Computed values

PbGe3O8 (Immm), neutral oxygen vacancy (site 1 of 3), supercell of 24 atoms
functional: GGA-PBEsol
mean radial displacement of the defect's first coordination shell (positive outward): -0.040 angstrom
displacement d_max of the most displaced host atom: 0.861 angstrom